formula, symmetry, case, theory, remark, result
amorphous GeS2, -, "reaction Ge-S + H2S → Ge-SH + H-S of one molecule with one Ge-S bond, at one 2.14 Å bond picked for a low transition state, with the attacked Ge bonded to 3 S, and the leaving S to 2 Ge at an angle of 100° to the bond", transition-state theory on r2SCAN+rVV10, not checked against measurements; a learned potential made the glass; the attacked bond doesn't fully break; no tunnelling or back reaction, "log10 of the prefactor in s⁻¹ (including the zero-point term, 900 °C) 13.0"
diffusion of Al along the (11-23)[1-100] symmetric tilt GB in hcp Ru, -, -, r²SCAN, this method missed its lab check, migration barrier of the pair of substitutional Al and a vacancy on Ru sites (along [1-100]) 1.31 eV; migration barrier of the pair of substitutional Al and a vacancy on Ru sites (along [11-2-2]) 1.45 eV; migration barrier of the Al interstitial or interstitialcy (along [1-100]) 0.56 eV; migration barrier of the Al interstitial or interstitialcy (along [11-2-2]) 1.10 eV
As-site vacancy near the interface of Al2O3 atop As-terminated In0.5Ga0.5As(001), -, "1.1 Å into the In0.5Ga0.5As from interface 1, the upper As-terminated (001) face of In0.5Ga0.5As against Al2O3, at a site bonded to 1 Al + 1 Ga + 1 In", HSE06, one site in one model; not converged with the cell's size; this method missed its lab check, effective correlation energy U (charge +2) -0.75 eV
gas-phase ion-pair formation e⁻ + NbCl5(SMe2) → NbCl5⁻ + Me2S⁺ + e⁻, -, -, PBE0-D3(BJ)//ωB97X-D3(BJ), not checked against measurements, thermochemical threshold energy at 0 K 6.18 eV
WSe2 in the monolayer limit, -, "one impact of a neutral 25 eV Kr atom, normal impact, line of incidence missing the top Se by 0.51 Å and the W 1.7 Å below the top by 1.48 Å, substrate at 0 K, z measured downward from the highest host atom, z < 0 above", r2SCAN molecular dynamics, "one trajectory, not a mean", gain in potential energy (at 73.6 fs) 12.20 eV; gain in potential energy (at 107 fs) 12.30 eV; gain in potential energy (at 135.2 fs) 15.85 eV; gain in potential energy (at 161.4 fs) 15.96 eV; gain in potential energy (at 187.3 fs) 14.83 eV; gain in potential energy (at 228.5 fs) 15.35 eV
CaF2(111), -, "reaction Ca* + 2 F* + Ga(NMe2)3(g) → Ca vacancy + CaF(NMe2)(g) + GaF(NMe2)2(g) at a top Ca atom (originally bonded to 7 F), 1.52 nm² cell", RPBE//r2SCAN+rVV10, r2SCAN+rVV10 missed its lab check on which materials etch, overall reaction energy per atom removed 5.50 eV
gaseous SiF4(PMe3), -, name: tetrafluoro(trimethylphosphine)silicon, binary-encounter-Bethe (BEB) theory on G0W0 levels//ωB97X-D3(BJ), not checked against measurements, total electron-impact ionization cross section at 100 eV 18.8 Å²; total electron-impact ionization cross section at 200 eV 15.9 Å²; total electron-impact ionization cross section at 500 eV 9.82 Å²; total electron-impact ionization cross section at 1000 eV 6.08 Å²
non-polar orthorhombic (Pbcn) HfO2 with La on 6.25% of the cation sites and V on 6.25% of the cation sites, -, "stress-free, one quasi-random Hf28La2V2O64 cell", GGA-PBEsol, not checked against measurements, energy relative to the polar Pca21 phase 30.4 meV per formula unit
zinc blende Al0.67Sc0.33N with P on 2.08% of the anion sites, -, "fully relaxed Al32Sc16PN47 supercell, one special quasi-random structure", r2SCAN+rVV10, not checked against measurements, lattice constant a 4.552 Å
wurtzite AlN, P63mc, "substitutional Ge impurity at the Al site adjacent to a substitutional Ge impurity at the Al site, charge +1, spin 1/2, about Cs symmetry, nucleus: N with 2 Ge at 1.82 to 2.20 Å and 2 Al at 1.87 Å, 2.2 Å from the atom with the most spin", PBEsol on HSE06 geometries, this charge is never the stable one, isotropic ¹⁴N hyperfine coupling a 102 MHz; axial ¹⁴N hyperfine coupling b (A∥ = a + 2b) 8.24 MHz; quadrupole coupling eQVzz/h of ¹⁴N 1.48 MHz; net spin on the atom (in its Voronoi cell) 0.199 electrons
WN, Pm-3m, interstitial Ca atom, RPBE on r2SCAN geometries, not checked against measurements, solution energy (against bulk Ca) 1.15 eV
hafnon (HfSiO4), -, "substitutional F impurity at the O site adjacent to a substitutional P impurity at the Si site, +1 charge state, S = 1/2, symmetry close to Cs", r2SCAN on HSE06 geometries, this charge is never the stable one, net spin on all the F atoms 0.00 electrons; net spin on all the Hf atoms 0.03 electrons; net spin on all the O atoms 0.45 electrons; net spin on all the P atoms 0.50 electrons; net spin on all the Si atoms 0.02 electrons
clean GaAs(110) surface, -, "C atom (bonded to O and 2 C) of intact adsorbed hexafluoroacetylacetone (enol), adsorbed at a surface density of 0.74 × 10¹⁴ per cm²", PBEsol ΔSCF on r2SCAN+rVV10 geometries, "its lab check passed, but had no case like this; less sure, as electrons probably drifted into a level that the hole pulls down", "core-level C 1s binding energy (from the vacuum level of the adsorbate-free surface, calibrated to one measured line) 291.19 eV"
"hydroxylated β-Ga2O3(010), with 5.8 terminal OH and 5.8 bridging OH per nm²", -, "surface Ga atom (bonded to 3 O, and to N of the adsorbate; 1.6 Å below the adsorbate-free surface's top heavy atom) beside the adsorbed product of the step OH* + N2H4 → NHNH2* + H2O, coverage 0.73 per nm²", r2SCAN ΔSCF on r2SCAN+rVV10 geometries, "its lab check passed, but had no case like this; the product may have lower forms", core-level Ga 2p3/2 binding-energy shift (relative to the substrate's own line) -0.11 eV; initial-state part of the Ga 2p3/2 shift (relative to the substrate's own line) -0.03 eV; final-state (screening) part of the Ga 2p3/2 shift (relative to the substrate's own line) -0.08 eV
gas-phase reaction of Ir(CH2CHCH2)(CO)3 with CH4 giving the oxidative-addition product IrH(CH2CHCH2)(CH3)(CO)3, -, -, PBE0-D3(BJ)//ωB97X-D3(BJ), the same calculation in ωB97M-V missed its lab check on activation energies, "activation enthalpy at 298 K (from separated reactants, singlet path) 160.8 kJ/mol"
surface-hydroxylated (0001) α-Al2O3 (areal density of bridging OH = 15.3 nm⁻²), -, "N atom (in a molecule with no bond to the surface; bonded to 2 C and Si; accepting an H bond from O; one of 3 alike) of intact adsorbed SiH(NMe2)3, adsorbed at a surface density of 0.73 × 10¹⁴ per cm²", r2SCAN ΔSCF on r2SCAN+rVV10 geometries, "its lab check passed, but had no case like this", "core-level N 1s binding energy (from the vacuum level of the adsorbate-free surface, calibrated to one measured line) 402.78 eV"
RuO2, P42/mnm, "N_i migration, resting state: N_O + kicked-out O", PBEsol + harmonic transition-state theory on rescaled r2SCAN geometries and vibrations, "not checked against measurements; run without spin, though r2SCAN would give the crystal moments; most of the impurity would be trapped at vacancies, so a measured diffusivity would be lower", log10 of the diffusivity in m²/s (100 °C) -23.8; log10 of the diffusivity in m²/s (400 °C) -16.1; log10 of the diffusivity in m²/s (800 °C) -12.5; activation energy of diffusion (Arrhenius slope at 400 °C) 1.29 eV; log10 of the diffusion prefactor D0 in m²/s (400 °C) -6.5
HBr adsorbed on bare Ni(100), -, "coverage 1.04 per nm², reacted: split into Br (on Ni) and H (on Ni), 1 Br-H bond opened", r2SCAN+rVV10, this method missed its lab check; other products may be lower, reactive adsorption energy from the gas (negative if exothermic) -2.93 eV
gas-phase protolysis Pt(MeCp)(CH3)3 + CH3C(O)OH → Pt(CH3C(O)O)(MeCp)(CH3)2 + CH4, -, -, r2SCAN-D4//ωB97X-D3(BJ), the same calculation in ωB97M-V missed its lab check on transition metals' reaction enthalpies, reaction enthalpy at 298 K -31.9 kJ/mol
orthorhombic Sb2S3, -, "substitutional Sr impurity at the Sb site, Wyckoff 4c, CN = 6 (S), d_avg = 2.84 Å", r2SCAN+rVV10, -, "distance from the Sr atom to its nearest neighbour, S (charge +1) 2.91 Å; displacement of the Sr atom from the lattice site (charge +1) 0.73 Å; distance from the Sr atom to its nearest neighbour, S (charge -1) 2.98 Å; displacement of the Sr atom from the lattice site (charge -1) 0.51 Å"
hexagonal La2O3, -, "substitutional Ge impurity at the La site adjacent to a substitutional Y impurity at the La site, charge 0, spin 1/2, about Cs symmetry, nucleus: La with 7 O at 2.38 to 2.72 Å, 3.91 Å from the atom with the most spin, mean of 2 alike", PBEsol on HSE06 geometries, this charge is never the stable one, net spin on the atom (in its Voronoi cell) 0.007 electrons
monoclinic ZrO2, P21/c, "Tc on Zr's site, net spin 0 μB at charge +3 and 1 μB at charge +2", DD-r2SCAN, the host also self-traps holes; such values missed their lab check, vertical photoionization energy (hole release from charge +3) 1.82 eV
4H-SiC, -, "substitutional Al impurity at the Si site adjacent to a substitutional B impurity at the Si site, ground-state configuration in each charge state", HSE06, not checked against measurements, "relaxation volume (charge 0) 0.0 Å³; slope of the formation energy with tensile biaxial strain in the (001) plane (charge 0) -2 meV/%; slope of the formation energy with tensile strain under uniaxial stress along [100] (charge 0, minimum over orientations) -3 meV/%; slope of the formation energy with tensile strain under uniaxial stress along [100] (charge 0, maximum over orientations) 0 meV/%"
amorphous indium gallium oxide with an atomic In:Ga ratio of 1:5, -, "Ga atom (bonded to 4 O; 3.25 Å from the defect) at interstitial H (charge -1; as H on metal; nearest metals Ga at 1.5 Å, Ga at 3.0 Å, Ga at 3.0 Å, Ga at 3.2 Å and Ga at 3.3 Å)", r²SCAN, such values missed their lab check; a learned potential made the glass; usually not the lowest form at this charge, quadrupole coupling C_Q of ⁷¹Ga 13.0 MHz; field-gradient asymmetry η 0.83